Q: What does HSE06 give for Rb2NaCdF6 (space group Fm-3m) (remark: without LO-TO splitting)?
A: The highest zone-center phonon is 426 cm⁻¹.

Task: estimate the HISS result for Mg2C3 (space group C2/m) ((100) in-plane biaxial strain of +3%, no out-of-plane cell relaxation) (remark: without LO-TO splitting).
Answer: highest zone-center phonon 1728 cm⁻¹

Q: What does PBEsol give for Al4NP3 (space group Amm2) (remark: without LO-TO splitting)?
A: The highest zone-center phonon is 556 cm⁻¹.

Task: estimate the r2SCAN result for AgBiW2O8 (space group I-4) (remark: without LO-TO splitting).
Answer: highest zone-center phonon 906 cm⁻¹

Q: What does PBEsol give for LaRuP (space group P4/nmm) (remark: without LO-TO splitting)?
A: The highest zone-center phonon is 356 cm⁻¹.

Task: estimate the PBEsol result for MgZnHfO4 (space group Imma) (remark: without LO-TO splitting).
Answer: highest zone-center phonon 668 cm⁻¹

Q: What does PET-OMAD-S (machine-learned potential) give for Hf4GaC2Se (space group P-6m2) (remark: without LO-TO splitting)?
A: The highest zone-center phonon is 589 cm⁻¹.

Q: What does PBEsol give for In2AlP2As (space group P3m1) ((0001) in-plane biaxial strain of -3%) (remark: without LO-TO splitting)?
A: The highest zone-center phonon is 432 cm⁻¹.

Task: estimate the PBEsol result for TiTaZrAl5 (space group P4/mmm) (remark: without LO-TO splitting).
Answer: highest zone-center phonon 318 cm⁻¹

Q: What does r2SCAN give for PbRu2O6 (space group P-31m) (remark: without LO-TO splitting)?
A: The highest zone-center phonon is 626 cm⁻¹.

Q: What does PBEsol give for Hf2Mo (space group Cmcm) ([010] axis strained uniaxially by +2%) (remark: without LO-TO splitting)?
A: The highest zone-center phonon is 180 cm⁻¹.

Task: estimate the r²SCAN+D3(BJ) result for Sr3Bi2Se6 (space group R-3m) (remark: without LO-TO splitting).
Answer: highest zone-center phonon 204 cm⁻¹

Q: What does HSE06 give for SnPbGe4S2Te4 (space group Cm) (+3% biaxial strain in the (001) plane) (remark: without LO-TO splitting)?
A: The highest zone-center phonon is 224 cm⁻¹.

Q: What does HSE06 give for Cu3Co (space group Pmmm) (remark: without LO-TO splitting)?
A: The highest zone-center phonon is 242 cm⁻¹.

Task: estimate the r2SCAN result for LaAuCdSb2 (space group P3m1) (cell parameters taken from LaAuZnSb2) (remark: without LO-TO splitting).
Answer: highest zone-center phonon 168 cm⁻¹

Q: What does LDA give for RbK2F3 (space group Immm) (remark: without LO-TO splitting)?
A: The highest zone-center phonon is 338 cm⁻¹.